an N vacancy near the interface of SiO2 on GaN(1-100), 6.2 Å into the GaN from interface 2, at a site bonded to 4 Ga by TASK (remark: one site in one model; shallow levels aren't counted) -> equilibrium charge state with EF = E_VBM of GaN 1 e, stable charge q at the GaN conduction-band edge Fermi level position -1 e
interstitial hydrogen close to the interface between Al2O3 and GaN(0001), N-face (000-1) GaN against Al2O3, interface 2, 0.8 Å into the GaN, neighbours 1 N (charge +1) or 3 Al (charge -1) by TASK (remark: one site in one model; shallow levels aren't counted; its depth differs with its charge) -> equilibrium charge state with EF = E_VBM of GaN 1 e, stable charge q at the GaN conduction-band edge Fermi level position -1 e
near-interface interstitial H atom in the pseudomorphic Al0.25Ga0.75N-on-GaN(0001) stack, 5.2 Å into the Al0.25Ga0.75N from interface 2, the N face, (000-1), of GaN against Al0.25Ga0.75N, bonded to 1 Ga + 1 N at charge +1, bonded to 3 Ga at charge -1 by r2SCAN (remark: one site in one model; shallow levels aren't counted) -> equilibrium charge state with EF = E_VBM of GaN 1 e, stable charge q at the GaN conduction-band edge Fermi level position -1 e
•N≡Ga3 center near the interface of Al2SiO5 on GaN(0001), 1.2 Å from the Al2SiO5/N-face GaN(000-1) interface (interface 2), on the GaN side by HSE06 (remark: one site in one model; shallow levels aren't counted) -> equilibrium charge state with EF = E_VBM of GaN 1 e, stable charge q at the GaN conduction-band edge Fermi level position -1 e
an N dangling bond (backed by three Ga) near the interface of Si3N4 on the polar faces of GaN, 1.0 Å into the GaN from interface 2, the N face, (000-1), of GaN against Si3N4 by HISS (remark: one site in one model; shallow levels aren't counted) -> equilibrium charge state with EF = E_VBM of GaN 0.00 e, stable charge q at the GaN conduction-band edge Fermi level position -1 e
Ga vacancy near the pseudomorphic Al0.5Ga0.5N/GaN(0001) interface, 6.0 Å into the Al0.5Ga0.5N from interface 2, the N-face (000-1) of GaN against Al0.5Ga0.5N, site bonded to 4 N by TASK (remark: one site in one model; shallow levels aren't counted; a nearby site is lower; a lower state of another sort isn't counted) -> equilibrium charge state with EF = E_VBM of GaN 0.00 e, stable charge q at the GaN conduction-band edge Fermi level position -3 e